hydroxylated alpha-Al2O3 (0001) carrying 15.3 × 10¹⁴ bridging OH/cm², band of the rock of CH3 bonded to Al (the 2nd highest in wavenumber of 3 such; 4 modes per cell) at the reacting site after the step O-SiMe3* + Al2Me6 → O-Al2Me5* + SiMe4 (earlier: SiMe3(NMe2) binds at O-H and loses NMe2 as HNMe2), 1.4 nm² per periodic cell; DFT (PBEsol) (remark: not checked against measurements; the product may have lower forms); IIR per cell (E ⊥ surface) 100 km/mol
(101)-oriented α-cristobalite SiO2 with a single-silanol surface concentration of 4.9 × 10¹⁴ cm⁻², Cl atom (in Cl3V; bonded to V; accepting an H bond from O; one of 2 alike) of the adsorbed product of the step O-H* + VCl4 → O-VCl3* + HCl, surface coverage 0.61 nm⁻²; r²SCAN on r²SCAN+rVV10 geometries (remark: the product may have lower forms); ground-state Bader charge of Cl -0.53 e; Cl Bader charge (core-hole state, incl. hole charge) 0.09 e; change in adsorbate Bader electron population from the ground state to the core-hole state (overestimates electron transfer) 0.20
reaction RuF5* + AlCl2* → RuF4* + AlCl2F* on the Al/Ru-terminated RuAl(110) surface; optB88-vdW//rev-vdW-DF2 (remark: the same calculation in rev-vdW-DF2 missed its lab check); activation energy relative to the separately adsorbed reactants 0.42 eV
amorphous InGaZnO4 (cooled at 270 K/ps), Ga atom (with a share of the trapped electrons; neighbours O at 1.85 and 1.87 Å; H at 1.68 Å; nearest metal In at 2.62 Å; 1.59 Å from the defect) at an O vacancy with one H 2.7 Å away (charge -1; as H on metal; the missing O was bonded to 1 In, 1 Ga and 1 Zn; the metals nearest to the vacant site are In at 1.3 Å, Ga at 1.6 Å, Zn at 2.7 Å, In at 3.1 Å and Ga at 3.4 Å); HSE06 on r²SCAN geometries (remark: such values missed their lab check; a learned potential made the glass; metals trap two of the electrons, and in HSE06 such forms are almost never as stable as charge +1); ⁷¹Ga QCC (C_Q) 17.4 MHz; asymmetry parameter η of the electric field gradient tensor 0.84